Computed values

a pair of neutral F and Hf atoms in vacuum (lowest unrestricted SCF solution located) was studied in scalar-relativistic r2SCAN, where its number of spin-up minus spin-down electrons with the atoms 1.2 Å apart equals 1, its number of spin-up minus spin-down electrons with the atoms 1.3 Å apart equals 1, its number of spin-up minus spin-down electrons with the atoms 1.4 Å apart equals 1, its number of spin-up minus spin-down electrons with the atoms 1.5 Å apart equals 1 and its number of spin-up minus spin-down electrons with the atoms 1.6 Å apart equals 1. a pair of neutral Ti and Ta atoms in vacuum (lowest unrestricted SCF solution located) was studied in scalar-relativistic ωB97M-V (remark: unlike r2SCAN's), where its number of spin-up minus spin-down electrons with the atoms 1.5 Å apart equals 3, its number of spin-up minus spin-down electrons with the atoms 1.6 Å apart equals 3 and its number of spin-up minus spin-down electrons with the atoms 2 Å apart equals 1. Within scalar-relativistic MP2, a pair of neutral Rb and Hf atoms in vacuum (lowest unrestricted SCF solution located) (remark: unlike r2SCAN's) is found to have a number of spin-up minus spin-down electrons with the atoms 1.3 Å apart of 1. Within scalar-relativistic ωB97M-V, a pair of neutral Rh and Ta atoms in vacuum (lowest unrestricted SCF solution located) (remark: unlike r2SCAN's) is found to have a number of spin-up minus spin-down electrons with the atoms 0.35 Å apart of 0.00 and a number of spin-up minus spin-down electrons with the atoms 1.2 Å apart of 2. Within scalar-relativistic Hartree-Fock, a pair of neutral B and K atoms in vacuum (lowest unrestricted SCF solution located) (remark: unlike r2SCAN's) is found to have a number of spin-up minus spin-down electrons with the atoms 0.25 Å apart of 2, a number of spin-up minus spin-down electrons with the atoms 0.3 Å apart of 2, a number of spin-up minus spin-down electrons with the atoms 0.35 Å apart of 2, a number of spin-up minus spin-down electrons with the atoms 0.4 Å apart of 2, a number of spin-up minus spin-down electrons with the atoms 0.45 Å apart of 2 and a number of spin-up minus spin-down electrons with the atoms 0.5 Å apart of 2. Within scalar-relativistic r2SCAN, a pair of neutral K and Ge atoms in vacuum (lowest unrestricted SCF solution located) is found to have a number of spin-up minus spin-down electrons with the atoms 0.5 Å apart of 3, a number of spin-up minus spin-down electrons with the atoms 0.6 Å apart of 3, a number of spin-up minus spin-down electrons with the atoms 0.7 Å apart of 3, a number of spin-up minus spin-down electrons with the atoms 0.8 Å apart of 3, a number of spin-up minus spin-down electrons with the atoms 0.9 Å apart of 1 and a number of spin-up minus spin-down electrons with the atoms 1 Å apart of 1. a pair of neutral Ar and Cu atoms in vacuum (lowest unrestricted SCF solution located) was studied in scalar-relativistic r2SCAN, where its number of spin-up minus spin-down electrons with the atoms 0.2 Å apart equals 3, its number of spin-up minus spin-down electrons with the atoms 0.25 Å apart equals 1, its number of spin-up minus spin-down electrons with the atoms 0.3 Å apart equals 1, its number of spin-up minus spin-down electrons with the atoms 0.35 Å apart equals 1, its number of spin-up minus spin-down electrons with the atoms 0.4 Å apart equals 3 and its number of spin-up minus spin-down electrons with the atoms 0.45 Å apart equals 3. a pair of neutral La and Ta atoms in vacuum (lowest unrestricted SCF solution located) was studied in scalar-relativistic LDA (remark: unlike r2SCAN's), where its number of spin-up minus spin-down electrons with the atoms 1.5 Å apart equals 2, its number of spin-up minus spin-down electrons with the atoms 1.6 Å apart equals 2 and its number of spin-up minus spin-down electrons with the atoms 1.8 Å apart equals 2. a pair of neutral Te and W atoms in vacuum (lowest unrestricted SCF solution located) was studied in scalar-relativistic PBE0 (remark: unlike r2SCAN's), where its number of spin-up minus spin-down electrons with the atoms 0.45 Å apart equals 2, its number of spin-up minus spin-down electrons with the atoms 1.6 Å apart equals 2, its number of spin-up minus spin-down electrons with the atoms 1.8 Å apart equals 2 and its number of spin-up minus spin-down electrons with the atoms 2 Å apart equals 2. Within scalar-relativistic Hartree-Fock, a pair of neutral Si and Xe atoms in vacuum (lowest unrestricted SCF solution located) (remark: unlike r2SCAN's) is found to have a number of spin-up minus spin-down electrons with the atoms 0.45 Å apart of 4. Within scalar-relativistic r2SCAN, a pair of neutral Mg and Tc atoms in vacuum (lowest unrestricted SCF solution located) (remark: spin-contaminated, so the true ground state's may differ) is found to have a number of spin-up minus spin-down electrons with the atoms 0.7 Å apart of 1, a number of spin-up minus spin-down electrons with the atoms 0.9 Å apart of 1, a number of spin-up minus spin-down electrons with the atoms 2 Å apart of 3 and a number of spin-up minus spin-down electrons with the atoms 2.2 Å apart of 3. Within scalar-relativistic r2SCAN, an isolated pair of neutral Te and Pb atoms (lowest electronic state found, spin-unrestricted) is found to have a number of spin-up minus spin-down electrons with the atoms 0.4 Å apart of 4, a number of spin-up minus spin-down electrons with the atoms 0.45 Å apart of 2, a number of spin-up minus spin-down electrons with the atoms 0.5 Å apart of 0.00, a number of spin-up minus spin-down electrons with the atoms 0.6 Å apart of 4, a number of spin-up minus spin-down electrons with the atoms 0.7 Å apart of 2 and a number of spin-up minus spin-down electrons with the atoms 0.8 Å apart of 4. an isolated pair of neutral Pd and Tl atoms (lowest electronic state found, spin-unrestricted) was studied in scalar-relativistic Hartree-Fock (remark: unlike r2SCAN's), where its number of spin-up minus spin-down electrons with the atoms 0.5 Å apart equals 3 and its number of spin-up minus spin-down electrons with the atoms 1.3 Å apart equals 3. Within scalar-relativistic r2SCAN, a pair of neutral Fe and Y atoms in vacuum (lowest unrestricted SCF solution located) is found to have a number of spin-up minus spin-down electrons with the atoms 0.25 Å apart of 1, a number of spin-up minus spin-down electrons with the atoms 0.3 Å apart of 1, a number of spin-up minus spin-down electrons with the atoms 0.35 Å apart of 3, a number of spin-up minus spin-down electrons with the atoms 0.4 Å apart of 3, a number of spin-up minus spin-down electrons with the atoms 0.45 Å apart of 3 and a number of spin-up minus spin-down electrons with the atoms 0.5 Å apart of 1. a pair of neutral Co and Ru atoms in vacuum (lowest unrestricted SCF solution located) was studied in scalar-relativistic CCSD(T) (remark: less sure, as one determinant describes the pair poorly; unlike r2SCAN's), where its number of spin-up minus spin-down electrons with the atoms 0.9 Å apart equals 1. a pair of neutral Ru and In atoms in vacuum (lowest unrestricted SCF solution located) was studied in scalar-relativistic PBE0 (remark: unlike r2SCAN's), where its number of spin-up minus spin-down electrons with the atoms 1.8 Å apart equals 1. a pair of neutral Rb and Ba atoms in vacuum (lowest unrestricted SCF solution located) was studied in scalar-relativistic LDA (remark: unlike r2SCAN's), where its number of spin-up minus spin-down electrons with the atoms 1.5 Å apart equals 1. Within scalar-relativistic LDA, a pair of neutral Mg and Tl atoms in vacuum (lowest unrestricted SCF solution located) (remark: unlike r2SCAN's) is found to have a number of spin-up minus spin-down electrons with the atoms 1.8 Å apart of 1. a pair of neutral Co and Te atoms in vacuum (lowest unrestricted SCF solution located) was studied in scalar-relativistic MP2 (remark: less sure, as one determinant describes the pair poorly; unlike r2SCAN's), where its number of spin-up minus spin-down electrons with the atoms 2 Å apart equals 1. an isolated pair of neutral Ti and Rh atoms (lowest electronic state found, spin-unrestricted) was studied in scalar-relativistic r2SCAN, where its number of spin-up minus spin-down electrons with the atoms 0.6 Å apart equals 3, its number of spin-up minus spin-down electrons with the atoms 0.7 Å apart equals 1, its number of spin-up minus spin-down electrons with the atoms 0.8 Å apart equals 1, its number of spin-up minus spin-down electrons with the atoms 0.9 Å apart equals 1, its number of spin-up minus spin-down electrons with the atoms 1 Å apart equals 1 and its number of spin-up minus spin-down electrons with the atoms 1.1 Å apart equals 1. a pair of neutral Ca and Xe atoms in vacuum (lowest unrestricted SCF solution located) was studied in scalar-relativistic MP2 (remark: unlike r2SCAN's), where its number of spin-up minus spin-down electrons with the atoms 1.2 Å apart equals 2 and its number of spin-up minus spin-down electrons with the atoms 1.3 Å apart equals 2. a pair of neutral S and Sr atoms in vacuum (lowest unrestricted SCF solution located) was studied in scalar-relativistic CCSD(T) (remark: unlike r2SCAN's), where its number of spin-up minus spin-down electrons with the atoms 1.2 Å apart equals 0.00 and its number of spin-up minus spin-down electrons with the atoms 1.4 Å apart equals 0.00. Within scalar-relativistic r2SCAN, a pair of neutral He and Tc atoms in vacuum (lowest unrestricted SCF solution located) is found to have a number of spin-up minus spin-down electrons with the atoms 2.2 Å apart of 5, a number of spin-up minus spin-down electrons with the atoms 2.4 Å apart of 5 and a number of spin-up minus spin-down electrons with the atoms 2.6 Å apart of 5. Within scalar-relativistic r2SCAN, a pair of neutral Sb and Re atoms in vacuum (lowest unrestricted SCF solution located) (remark: spin-contaminated, so the true ground state's may differ) is found to have a number of spin-up minus spin-down electrons with the atoms 0.45 Å apart of 0.00, a number of spin-up minus spin-down electrons with the atoms 1.8 Å apart of 0.00, a number of spin-up minus spin-down electrons with the atoms 2.2 Å apart of 2 and a number of spin-up minus spin-down electrons with the atoms 2.4 Å apart of 4.